First-principles data

[PBEsol on r²SCAN geometries] initially bare TiN(100), after 11.2 exchanges per nm² of N for 2 O, one impact of a neutral 25 eV Ar atom, incident along the normal, on a line that passes 1.72 Å from O 0.4 Å above the top and 1.61 Å from O 0.2 Å above the top, slab at 0 K, at the moment of the greatest force on the projectile (remark: not checked against measurements; one trajectory, not a mean): potential energy relative to the slab at rest and the projectile at infinity = 12.48 eV
[LAK ΔSCF on r²SCAN geometries] amorphous indium gallium zinc oxide with an atomic ratio of In:Ga:Zn = 3:1:1, O atom (neighbours Zn at 1.86 Å (which has 3 O), Zn at 1.93 Å (4 O), Zn at 1.94 Å (4 O); 3.38 Å from the defect) at an O vacancy with one H 3.9 Å away (charge -1; as H on metal; the missing O was bonded to 2 In and 1 Zn; the metals nearest to the vacant site are Ga at 1.1 Å, Zn at 1.8 Å, Zn at 2.0 Å, In at 3.3 Å and Zn at 3.4 Å) (remark: not checked against measurements; a learned potential made the glass; it may ionize in a larger cell; metals trap two of the electrons, and in HSE06 such forms are almost never as stable as charge +1; without the cell's charged background, about 0.2 eV higher per unit of positive charge): O 1s core-level shift (CLS) from the mean O binding energy in the pristine film = -0.60 eV
[r²SCAN+rVV10] glassy TiSi₂O₆, one H2O molecule, at one cell's bottleneck, in a ring of 1 Ti, 5 Si and 6 O atoms, centred 1.7 Å from the nearest atom of the undisturbed glass, closest contact H to O 1.68 Å, at the transition state (remark: a learned potential made the glass): QTAIM charge of the molecule = 0.01 e, maximum intramolecular bond distance = 0.983 Å, maximum host-atom displacement = 0.79 Å, ΔE_strain of the amorphous host = 1.26 eV
[HISS] wurtzite gallium mononitride in P6₃mc, pair made of a lithium dopant on a gallium site and a magnesium dopant on a gallium site (Li_Ga–Mg_Ga), net spin 1 μB at charge -2 and 0 μB at charge -3 (remark: the pair isn't bound at some charges; from an extrapolated curve; such barriers missed their lab check, and real ones can be far lower): height of the crossing point above the initial-state minimum in the configuration coordinate diagram, hole capture at q = -3 = 1.33 eV
[harmonic transition-state theory on RPBE//rev-vdW-DF2] the reaction SiH3CH3* → SiH2CH3* + H* on Mo/Si-terminated tetragonal MoSi2(110) (remark: an earlier saddle may be higher): log₁₀ of the forward rate constant k_f (s⁻¹) at 200 °C = 12.6, log₁₀ of the forward rate constant k_f (s⁻¹) at 300 °C = 12.7, log₁₀ of the forward rate constant k_f (s⁻¹) at 400 °C = 12.7, log10 k_b (s⁻¹ per site, unit coverages) at 300 °C = 12.5, common logarithm of the reaction probability per molecule striking the surface from the gas at 300 °C = 0.0
[r²SCAN] interfacial V in the Mo(110)/Ti-TiN(111) coincidence interface (Ti-terminated TiN), one solute atom per 0.98 nm², matched at 14:13 surface cells, rotated by 0.8°, TiN strained by 0.2% and -2.7% (remark: not checked against measurements; an idealized interface, with no sites tried inside the TiN): free-surface segregation energy of a solute from a substitutional site in bulk Mo to the Mo fracture surface (negative if bound) = -0.07 eV
[HISS] β-Ga2O3 in C2/m, K on Ga's site, on the Ga site with 6 O neighbours at a mean 2.00 Å, net spin 0 μB at charge 0 and 1 μB at charge -1 (remark: one charge is never the lowest (negative U)): mass-weighted atomic displacement between the relaxed 0 and -1 charge states = 5.47 amu^½ Å, largest single-atom relaxation between charge states 0 and -1 = 0.67 Å
[TASK on r²SCAN geometries] InAlP2 (P-4m2) with Se on 6.25% of the P sites (1.4×10²¹ cm⁻³), ordered alloy, periodic array of neutral dopants, at the undoped r2SCAN lattice, no spin-orbit coupling (remark: not checked against measurements): energy of the conduction valley at 0.21 along Γ→Z above the CBM, undoped host = 0.108 eV, doping-induced change in the energy of the conduction valley at 0.21 of the way along Γ→Z relative to the CBM = 0.006 eV, undoped-host energy of the conduction-band valley at R measured from the conduction band minimum = 0.102 eV, shift on doping of the R conduction valley relative to the conduction band minimum = -0.013 eV
[rev-vdW-DF2] amorphous HfO₂ with a surface OH density of 6.7 nm⁻², band of the Hf-O stretch of OH bonded to two Hf (one mode per cell) at the reacting site before the step O-H* + O-HfCl3* → (O)2HfCl2* + HCl (earlier: HfCl4 binds at O-H and loses Cl as HCl), 1.2 nm² cell (remark: such values missed their lab check in r2SCAN+rVV10; one small patch, and a learned potential made the glass; less sure, as it couples to atoms that were held): harmonic vibrational wavenumber ν̃ = 526 cm⁻¹
[RPBE ΔSCF on r²SCAN+rVV10 geometries] adsorbate-free CoSi₂(111) cut to expose an intact Si-Co-Si sandwich layer, I atom (bonded to Co and Si of the surface) of reacted TiI4 (split into I3Ti (on Co and Si) and I (on Co and Si)), coverage 0.91 per nm² (remark: its lab check passed, but had no case like this; other products may be lower): BE(I 3d5/2) relative to the Fermi edge with single-line experimental calibration = 619.53 eV
[r²SCAN+rVV10//rev-vdW-DF2] dissociation of adsorbed cyclo[CH(CH₃)CH₂CH₂CH₂CH₂] into adsorbed cyclo[C(CH₃)CH₂CH₂CH₂CH₂] and adsorbed H on the Si-terminated (210) surface of HfSi (cell axes ordered b < c < a) (remark: not checked against measurements): reaction energy with each species adsorbed separately = 0.53 eV
[LAK on r²SCAN geometries] Tl-substituted SiGe (F-43m, 1.56% Tl occupancy on the Si site, 3.7×10²⁰ cm⁻³), ordered alloy, periodic array of neutral dopants, at the undoped r2SCAN lattice, no spin-orbit coupling (remark: not checked against measurements): E_V − E_F = 0.167 eV, E_C − E_F = 1.122 eV